{"formula": "BiSb3Se5S", "sg": "Pm", "xc": "rev-vdW-DF2", "alloy formation enthalpy from the Cm parent compounds BiSb3Se6 and BiSb3S6 [meV/atom]": 6.827}